DFT results

Within r2SCAN+rVV10//rev-vdW-DF2, Al(C2H5) on Al/Sc-terminated Al3Sc(111) (remark: the same calculation in rev-vdW-DF2 missed its lab check) is found to have a formation energy (against Al(s), CH4(g) and H2(g)) of 0.85 eV. Within r2SCAN+rVV10, a single Mo adatom on Co(0001) with Ru in a quarter of its top layer (remark: this method missed its lab check on metal adatoms; the added element's arrangement is assumed) is found to have an adsorption energy from the free atom (negative if bound) of -3.748 eV. The Se–Sn complex (Se_Si–Sn_Si) in Si (charge 0, atom: Se with 3 Si at 2.53 Å and 1 Sn at 2.70 Å, part of the defect) was studied in r2SCAN ΔSCF (remark: such values missed their lab check, which had only other elements; one k-point can split like atoms by about 0.3 eV), where its initial-state part of the Se 3d shift (relative to Se on Si's site at charge 0) equals -0.13 eV. An O atom (bonded to 3 In and 1 Zn; 3.17 Å from the defect) at interstitial H (charge -1; as a hydroxyl; nearest metals Zn at 2.2 Å, Ga at 2.2 Å, Ga at 2.6 Å, Zn at 2.8 Å and In at 3.1 Å) in InGaZnO4 in the amorphous state was studied in LAK on r2SCAN geometries (remark: such values missed their lab check; a learned potential made the glass; metals trap two of the electrons, and in HSE06 such forms are almost never as stable as charge +1; includes a lasting rearrangement of the glass; the sign means little, as η is near 1), where its quadrupole coupling C_Q of ¹⁷O equals 3.78 MHz. bond scission in cyclo[C(CH(CH3)2)CHCHC(CH3)(O)CHCH]* that forms cyclo[C(CH(CH3)2)CHCC(CH3)(O)CHCH]* and an adatom of H on Ru(10-15) was studied in harmonic transition-state theory on RPBE//rev-vdW-DF2, where its log10 of the forward rate constant in s⁻¹ (200 °C) equals 2.8, its log10 of the forward rate constant in s⁻¹ (300 °C) equals 4.5, its log10 of the forward rate constant in s⁻¹ (400 °C) equals 5.6 and its log10 of the backward rate constant in s⁻¹ (300 °C, per site at unit coverages) equals 6.1. Within PBEsol ΔSCF on r2SCAN+rVV10 geometries, a surface O atom (bonded to Si, and to Ta of the adsorbate; 0.3 Å below the adsorbate-free surface's top heavy atom) beside the adsorbed product of the step O-H* + TaCl5 → O-TaCl4* + HCl on α-cristobalite SiO2(101) with 4.9 single silanols per nm² (coverage 0.61 per nm²) (remark: its lab check passed, but had no case like this; the product may have lower forms) is found to have a core-level O 1s binding energy (from the vacuum level of the adsorbate-free surface, calibrated to one measured line) of 537.44 eV and a core-level O 1s binding-energy shift (relative to the substrate's own line) of -0.50 eV. Within B2GP-PLYP-D3(BJ)//ωB97X-D3(BJ), the gas-phase ion-pair formation e⁻ + Ti(tBu)Cl3 → Ti(tBu)Cl2⁺ + Cl⁻ + e⁻ (remark: not checked against measurements) is found to have a thermochemical threshold energy at 0 K of 7.89 eV. Mg-Ta co-doped wurtzite AlN with 16.7% Mg and 8.33% Ta on the cation sites ((0001)-oriented film at +1% biaxial strain, single Al36Mg8Ta4N48 special quasirandom structure) was studied in DFT (LDA) (remark: the same calculation in r2SCAN+rVV10 missed its lab check), where its optical permittivity perpendicular to c equals 4.92 and its optical permittivity along c equals 5.23. C_Si near the interface of SiO2 with the polar (0001) and (000-1) faces of 4H-SiC (0.8 Å into the 4H-SiC from interface 1, the Si face, (0001), of 4H-SiC against SiO2, at a site bonded to 3 C + 1 O) was studied in TASK (remark: one site in one model; a metastable level in HSE06; the same calculation in HSE06 missed its lab check), where its transition level above valence band of 4H-SiC (0/-1) equals 2.41 eV. AlAs (space group F-43m) (under (111)[1-10] shear, all other stress components relaxed) was studied in DFT (r2SCAN) (remark: not checked against measurements), where its engineering shear strain at the peak stress equals 35 %. The etch reaction 1/2 In2O3(s) + 3 HCl(g) + CH3CN(g) → InCl3(CH3CN)(g) + 1.5 H2O(g) of In2O3 (bulk) (space group Ia-3) was studied in r2SCAN+rVV10 (remark: the last uptake includes an O atom's return to its site), where its overall reaction energy per atom removed equals -1.04 eV. Within DFT (PBEsol), Os_Al-V_Al pair in OsAl (space group Pm-3m) (remark: not checked against measurements; its lowest form is Os vacancy plus 2 × Os on Al's site) is found to have a binding energy (positive if they attract) (Os vacancy and 2 × Os on Al's site) of 1.52 eV. Within transition-state theory on rev-vdW-DF2//r2SCAN+rVV10, the reaction Hf(NMe2)4 → Hf(NMe2)3* + NMe2* (Hf(NMe2)4 = tetrakis(dimethylamido)hafnium) at a full inhibitor layer of diethyl sulfide (bound by Et2S → C2H5S* + C2H5*; 2.7 per nm²), less one molecule per cell, on bare (110) face of tungsten (10 Pa gas pressure, 1.48 nm² cell) (remark: not checked against measurements; from a constrained structure, not a true saddle; the inhibitors move aside, over an unknown barrier; the product can fall back, so it assumes a further step that takes 1 s; the top may be a constrained point on the way into the layer; with estimated vibrations) is found to have a log10 of the net rate per site in s⁻¹, ignoring competing reactions (150 °C) of -16.3, a log10 of the net rate per site in s⁻¹, ignoring competing reactions (250 °C) of -17.0 and a log10 of the net rate per site in s⁻¹, ignoring competing reactions (350 °C) of -17.4. A surface Ti atom (bonded to 5 N, and to N of the adsorbate; 0.1 Å below the adsorbate-free surface's top heavy atom) beside reacted N2O (split into N2 (on Ti) and O (on Ti)) on bare, unpassivated (100) TiN (surface coverage 0.86 nm⁻²) was studied in PBEsol ΔSCF on r2SCAN+rVV10 geometries (remark: its lab check passed, but had no case like this; its calibration, in a metal, may not carry over; other products may be lower), where its core-level Ti 2p3/2 binding energy (from the Fermi level, calibrated to one measured line) equals 454.75 eV. V_O near an interface of Hf0.5Zr0.5O2/SiO2/Si(001) (0.9 Å into the amorphous Hf0.5Zr0.5O2 from interface 3, the second interface of SiO2 with Hf0.5Zr0.5O2, at a site bonded to 1 Si + 2 Zr) was studied in TASK (remark: one site in one model; one charge is only metastable; the glass itself may hold the carrier; the same calculation in HSE06 missed its lab check), where its transition level above valence band of Si (+1/0) equals -0.51 eV and its transition level above valence band of Si (0/-1) equals 1.14 eV. the loss of one H atom from adsorbed BH2N(CH3)2 to the Mo(111) surface, leaving BHN(CH3)2* and H* was studied in rev-vdW-DF2 (remark: not checked against measurements), where its reaction energy (each species adsorbed separately) equals -0.23 eV. SiCl3N(CH3)2 adsorbed on Si-terminated C49-TiSi2(021) (axes a < c < b) was studied in rev-vdW-DF2 (remark: this method missed its lab check), where its adsorption energy (negative if bound) equals -0.68 eV and its formation energy (against CH4(g), NH3(g), SiH4(g), HCl(g) and H2(g)) equals -1.77 eV. Within r2SCAN ΔSCF, the C–Ge complex (C_O–Ge_Al) in corundum (Al2O3) (charge -1, atom: Ge with 1 C at 1.78 Å and 5 O at 1.90 to 2.16 Å, part of the defect) (remark: such values missed their lab check) is found to have a core-level Ge 2p binding-energy shift (relative to Ge on Al's site at charge +1) of -2.28 eV, an initial-state part of the Ge 2p shift (relative to Ge on Al's site at charge +1) of -1.93 eV and a final-state (screening) part of the Ge 2p shift (relative to Ge on Al's site at charge +1) of -0.35 eV. Within CCSD(T)//ωB97X-D3(BJ), the PH2⁻ + O dissociation channel of electron attachment to an isolated P(O)H2 molecule (remark: not checked against measurements) is found to have a thermochemical threshold energy at 0 K of 3.35 eV. Re incorporated on the Hf sublattice (Re_Hf) in m-HfO2 (overall spin moment 2 μB when the defect charge is -1, 3 μB when it is -2) was studied in HISS (remark: a lower electronic state was found; one charge is never the lowest (negative U); the spin is unsure; the host also self-traps holes; such values missed their lab check), where its vertical emission energy if radiative (hole capture at charge -2) equals 3.46 eV. The reaction O-H* + O-Hf(NEtMe)3* → (O)2Hf(NEtMe)2* + HNEtMe (later ligand exchange; following O-H* + Hf(NEtMe)4 → O-Hf(NEtMe)3* + HNEtMe; the grafted Hf is bonded to one O and one OH of the surface) on hexagonal La2O3(0001) hydroxylated to 10.0 OH/nm² (in-plane supercell area 1.20 nm²) was studied in r2SCAN+rVV10, where its Bader charge of the reacting O atom at the transition state equals -1.37 e, its Bader charge of the reacting H atom at the transition state equals 0.54 e, its Bader charge of the reacting Hf atom at the transition state equals 2.60 e and its Bader charge of the reacting N atom at the transition state equals -1.22 e. Within HSE06 on r2SCAN geometries, a Ga atom (bonded to 4 O; 1.82 Å from the defect) at an O vacancy (charge +2; the missing O was bonded to 2 Ga and 1 Zn; nearest metals Ga at 1.8 Å, Zn at 2.0 Å, Ga at 2.7 Å, Zn at 3.0 Å and Zn at 3.5 Å) in a-In–Ga–Zn–O with cation ratio In:Ga:Zn = 1:3:6 (remark: such values missed their lab check; a learned potential made the glass; includes a lasting rearrangement of the glass) is found to have a quadrupole coupling C_Q of ⁷¹Ga of -23.2 MHz. the TaHCl2⁻ + Cl dissociation channel of electron attachment to an isolated TaHCl3 molecule was studied in CCSD(T)//ωB97X-D3(BJ) (remark: not checked against measurements; a ground state's spin is unsure), where its thermochemical threshold energy at 0 K equals 3.46 eV. Within ωB97M-V/SMD//B3LYP-D4, the first transition state in the aqueous oxidation of the Si-P bond of SiH2(OH)-PH2 (a cluster model of phosphorus-doped silicon) by H2O2 (3 further explicit waters, etchant at 1 mol/L, multistep oxidation; at this point: Si-O forms and H transfer) is found to have a Si-P Wiberg bond order (bond to the leaving group) of 0.87, an intrinsic atomic orbital charge on the central Si of 1.03 e, an intrinsic atomic orbital charge on the leaving P of -0.21 e and a Si-O Wiberg bond order (forming bond) of 0.33.